Calculated properties

CrSiTe3, neutral chromium monovacancy (VCr) in a sheet, 30-atom supercell; r²SCAN; height between the outermost atoms 3.732 Å; mean outward shift of the defect site's first shell of neighbours 0.181 Å; largest shift of a host atom 0.185 Å
SnSSe, chlorine substitutional on sulfur (ClS) in a sheet, x_Cl = 14.3%; GGA-PBEsol; height between the outermost atoms 3.192 Å; mean distance from the doped site to its 3 nearest neighbours 2.797 Å; change in area per atom 1.162 %
indium telluride InTe, neutral indium monovacancy (VIn) in a sheet, 36-atom supercell; GGA-PBEsol; height between the outermost atoms 5.585 Å; mean outward shift of the defect site's first shell of neighbours -0.772 Å; largest shift of a host atom 1.344 Å
HfSTe, bismuth substitutional on tellurium (BiTe) in a sheet, x_Bi = 14.3%; GGA-PBE; height between the outermost atoms 3.441 Å; mean distance from the doped site to its 3 nearest neighbours 3.057 Å; change in area per atom -1.313 %